crystal	space group	case	theory	remark	result
wurtzite aluminum nitride	P6_3mc	Na on the Al site (Na(Al)), charge 0, spin 1, about Cs symmetry, nucleus: Na with 4 N at 2.15 to 2.21 Å, part of the defect, 2.21 Å from the atom with the most spin	r2SCAN on HSE06 geometries	-	quadrupole coupling eQVzz/h of ²³Na -5.10 MHz; net spin on the atom (in its Voronoi cell) 0.053 electrons
diamond (carbon)	-	Na on a lattice site (Na(C)), charge -2, spin 1/2, about C3v symmetry, nucleus: Na with 12 C at 1.86 to 2.57 Å, part of the defect, 1.86 Å from the atom with the most spin	DD-PBE0 on HSE06 geometries	-	quadrupole coupling eQVzz/h of ²³Na 9.67 MHz; net spin on the atom (in its Voronoi cell) 0.052 electrons
alpha-quartz silica	-	defect pair of Ga on the Si site and Na in an interstitial position (Ga(Si)–Na(i)), charge +1, spin 1/2, about C1 symmetry, nucleus: Na with 6 O at 2.18 to 2.58 Å, part of the defect, 3.47 Å from the atom with the most spin	HSE06	HSE06, which gave the structure, may spread the hole too far	quadrupole coupling eQVzz/h of ²³Na -5.52 MHz; field-gradient asymmetry η 0.55; net spin on the atom (in its Voronoi cell) 0.000 electrons